Task: estimate the TPSSh result for InAl3As3Sb (space group R3m, #160).
Answer: theoretical largest spacing between adjacent energy levels near the Fermi level 1.156 eV and theoretical energy gap between occupied and unoccupied states 1.156 eV

Q: What does DFT-r2SCAN give for Co2NiPt2 (space group Amm2, #38)?
A: The magnetization M is 1.10 μB per atom.

Task: estimate the DFT (LDA) result for a sheet of Mo2S2SeTe (space group Cm) (1 layer) (remark: doubtful).
Answer: directional harmonic mean hole mass ⟨1/mh*⟩⁻¹ 1.212 m0

Task: estimate the HISS result for the MgZnTe2 (010) surface (space group Pna2_1, #33) (17.7 Å film).
Answer: ionization potential 6.32 eV

Task: estimate the AM05 result for the ScAgCuIn (110) surface (space group F-43m, #216) (9.2 Å film).
Answer: DOS within ~0.2 eV of EF 0.596 states/eV per atom

Q: What does DFT-PBEsol give for the neutral V(Nb) defect (site 2 of 3) in Ta3Nb5 (space group P4/mmm, #123) (32-atom cell)?
A: The DOS within ~0.4 eV of EF is 1.329 states/eV per atom.

Q: What does DFT-r2SCAN give for Hg3S2Te (space group Cc, #9) (remark: doubtful: two programs disagree under PBEsol)?
A: The formation energy per atom is -0.18 eV/atom.

Task: estimate the DFT-r2SCAN result for Ir substituting for Rh in RhZn7 (space group Fm-3m) (1 in 4).
Answer: a 7.601 Å, average distance from the dopant site to its 12 nearest neighbors 2.692 Å and relative change in mean atomic volume 0.105 %

Task: estimate the DFT-HSE06 result for the NbCu2 (110) surface (space group I4/mmm, #139) (9.6 Å film).
Answer: theoretical bandgap 0.00 eV

Task: estimate the DFT-PBEsol result for the CaTaIr (101) surface (space group P4/nmm, #129) (15.0 Å film).
Answer: surface energy γ 1.66 J m⁻²

Task: estimate the r2SCAN+SOC result for the Sb(As) defect in La5In2As (space group I4/mcm, #140) (1 in 4).
Answer: DOS within ~0.4 eV of EF 0.915 states/eV per atom

Q: What does r2SCAN+D3(BJ)-ATM give for the neutral Sc(In) defect (site 1 of 3) in YSc2In3N6 (space group P4mm, #99) (48-atom cell, from the pure elements)?
A: The formation enthalpy is -4.44 eV.